Calculated properties

| Compound | System | Method | Remark | Result |
|---|---|---|---|---|
| Cl-terminated (-111) surface of monoclinic HfO2 with 9.2 Cl atoms per nm² | reaction Hf* + 4 Cl* + 3 HCOOH(g) → Hf vacancy + HfCl(HCOO)3(g) + 3 HCl(g) at a top Hf atom (originally bonded to 4 O and 3 Cl), A = 1.31 nm² per surface cell | rev-vdW-DF2//r2SCAN+rVV10 | r2SCAN+rVV10 missed its lab check on which materials etch; includes the strain of a crowded layer; may include a rearrangement of the surface | ΔE_rxn per atom removed (overall reaction) 0.83 eV |
| Si0.5Ge0.5(100)-(2×1), with one F on each dimer atom | etch step F2(g) → F (on a further Ge) + F (on a further Si), with the surface's Ge-Si parted (the first reaction of F2 near the Si-Ge back bond of (*Ge)SiF3; once the site has reacted with 2 F2), at a site where one Ge atom starts bonded to Si at 2.36, Ge at 2.43, Ge at 2.44, Ge at 2.45 Å, 1.22 nm² cell | HSE06-D3(BJ)//r2SCAN+rVV10 | r2SCAN+rVV10 missed its lab check on barriers; another bond may react more easily; one random arrangement of the alloy; the saddle may be that of another motion | reaction barrier with respect to the adsorbed reactant 0.11 eV; transition-state energy relative to the separated reactants 0.06 eV; reverse barrier 7.42 eV; largest cumulative energy rise between any state and a later one on the reaction pathway 0.11 eV |